First-principles data

Calculations on TiSn$_{2}$TaS$_{8}$ (P2/m) with optPBE-vdW yield an atomic volume of 22.8 Å3/atom.
Calculations on a 2D sheet of HfZrTi$_{2}$S$_{8}$ with optB88-vdW yield an electron affinity (EA) of 5.84 eV.
With r2SCAN+SOC, we obtain for the Sb$_{\mathrm{Rh}}$ defect in L12 TaRh$_{3}$ (substitution level 1/24) a N(E) within ~0.4 eV of E$_{F}$ of 0.498 states/eV per atom.
With DFT (PBEsol), we obtain for the (110) surface of TiWCr2N2 (P4mm) (8.3 Å film) a work function Φ of 4.01 eV.
With r2SCAN+D4, we obtain for a 2D sheet of CaFAt (P4/nmm) (2-layer slab) an ionisation energy of 6.02 eV.
Calculations on Fe$_{3}$PtPd$_{2}$ (Pmmm) with PET-OMat-S (machine-learned potential) yield a Hill shear modulus of 122.2 GPa, a Young's modulus (Voigt–Reuss–Hill average) of 242.9 GPa, a Voigt-Reuss-Hill Poisson ratio ν$_{VRH}$ of -0.006, an isotropic aggregate V$_{P}$ of 4.462 km/s, a polycrystalline transverse sound velocity of 3.164 km/s and a Debye temperature from elastic constants of 433.6 K.
Calculations on the neutral V$_{\mathrm{Sb}}$ defect (5-fold site) in Sr$_{2}$IrRh$_{4}$Sb$_{3}$ (P$\bar{4}$m2) (simulation box of 30 atoms) with HSE06 hybrid DFT yield a N(E) within ~0.4 eV of E$_{F}$ of 0.471 states/eV per atom.
With r2SCAN+rVV10, we obtain for NiAgCu$_{5}$(11$\bar{2}$0) surface (R3m) (6.5 Å thick film) a N(E) within ~0.2 eV of E$_{F}$ of 0.421 states/eV per atom, a spin polarisation near the Fermi level of -23.79 % and a largest on-site spin moment of 0.901 μ_B.
Calculations on a neutral Ga-on-Ge antisite in La3Ga3Ge (Imm2) (35-atom cell, from the pure elements) with r2SCAN+SOC (remark: doubtful: it includes the strain energy of another functional's geometry) yield an E$_{f}$ of 0.32 eV.
Calculations on Mn$_{2}$Ni$_{3}$Cu$_{3}$ (R32) with r2SCAN meta-GGA yield an atomic volume of 12.0 Å3/atom.
Calculations on Nb$_{8}$RuAl$_{3}$C$_{4}$ (Imm2) with DFT (PBEsol) yield a formation enthalpy of -0.53 eV per atom.
Calculations on La$_{5}$PtZn$_{4}$(110) surface (P4/mmm) (5.2 Å thick film) with HSE03 yield a work function Φ of 2.73 eV.
With HSE06 hybrid DFT, we obtain for CuGa$_{2}$PSeS (C222$_{1}$) a Hill shear modulus of 39.76 GPa, a Young's modulus (Voigt–Reuss–Hill average) of 101.7 GPa, a mixing enthalpy with respect to I$\bar{4}$m2 CuGa$_{2}$PSe$_{2}$ and I$\bar{4}$m2 CuGa$_{2}$PS$_{2}$ of 0.035 meV per atom, a Voigt-Reuss-Hill Poisson ratio ν$_{VRH}$ of 0.279, an isotropic aggregate V$_{P}$ of 5.271 km/s and a polycrystalline transverse sound velocity of 2.920 km/s.
Calculations on the neutral V$_{\mathrm{Au}}$ defect (next to 4 Ag and 8 Au) in Au$_{3}$Ag (Cmmm) (simulation box of 32 atoms) with r2SCAN meta-GGA yield a N(E) within ~0.4 eV of E$_{F}$ of 0.259 states/eV per atom.
With HSE06 hybrid DFT, we obtain for the (101) surface of Rb2TeO2F4 (I4/m) (20.4 Å film) a surface energy per unit area of 0.10 J/m2.
With WC, we obtain for ordered Hf$_{0.5}$Zr$_{1.5}$Pd (P4mm) a N(E) within ~0.2 eV of E$_{F}$ of 0.730 states/eV per atom.
With DFT (PBEsol), we obtain for the (100) face of TbNi₂B₂C (I4/mmm) (5.2 Å film) a work function Φ of 4.08 eV.
Calculations on SrCa$_{2}$Zn$_{2}$Ga$_{2}$(11$\bar{2}$0) surface (R$\bar{3}$m) (6.7 Å thick film) with HSE06 hybrid DFT yield a theoretical bandgap of 0.00 eV.
With LC-ωPBE, we obtain for SnGeS$_{2}$Se$_{2}$ (P3m1) (remark: doubtful) a theoretical widest gap in the density of states around E$_{F}$ of 5.141 eV and a theoretical E$_{LUMO}$ − E$_{HOMO}$ of 5.141 eV.
Calculations on Bi substituting for Ti in Ba3ScTi2O9 (P-3m1) (1 in 4) with PBEsol+U yield a N(E) within ~0.4 eV of E$_{F}$ of 0.392 states/eV per atom, a spin polarisation near the Fermi level of -14.80 %, a net magnetic moment of the simulation cell (spin only) of 0.776 μ_B and a largest on-site spin moment of 0.129 μ_B.
Calculations on the neutral V$_{\mathrm{O}}$ defect (next to 1 Ge and 3 Zn) in Zn$_{4}$SnGeO$_{8}$ (C2/m) (28-atom cell, μ$_{i}$ = μ$_{i}$(pure element)) with r2SCAN+D3(BJ)-ATM yield an E$_{f}$ of 4.61 eV.
With HSE06 hybrid DFT, we obtain for a (100)-oriented film of BaPd$_{2}$Sb$_{2}$ (thickness ≈ 7 Å, Pt substituted for the outermost Pd) (remark: doubtful) a work function Φ of 3.80 eV.
With optB88-vdW, we obtain for C$_{14}$N$_{2}$H$_{6}$SeS (P1) (remark: doubtful: it includes the strain energy of another functional's geometry) a formation enthalpy of 0.05 eV per atom.
Calculations on Co substituting for Ni (site 1 of 4) in IrPt4Ni7 (P-3m1) (14.3% Co) with PBEsol+DMFT yield a largest long-lived d-shell local moment in the paramagnetic state of 1.499 μ_B and a largest instantaneous d-shell magnetic moment of 1.887 μ_B.